Computed values

Calculations on the Ni-S pair (Ni on Cu's site and S on Cu's site) in Cu (Fm-3m) (108-site supercell, 2.21 Å apart, on lattice sites 2.53 Å apart, sharing 4 host neighbours) with r²SCAN yield a V_rel(pair) − ΣV_rel(isolated defects) of 0.2 Å3, a maximum host-atom displacement of 0.06 Å, a net Bader charge of nickel of 0.02 e, a shortest Ni-Cu interatomic distance of 2.52 Å, a displacement of Ni from the ideal lattice site of 0.00 Å and a net Bader charge of sulfur of -0.72 e.